Simulation summary

According to RPBE on r2SCAN+rVV10 geometries, isolated W atom on a suspended pristine 1T-PtS2 monolayer (remark: not checked against measurements; assumes that the spin changes freely; at its deepest site the atom has taken the place of one Pt, which it pushed off) has a ΔE‡ for passage through the sheet from the most stable site of 2.01 eV.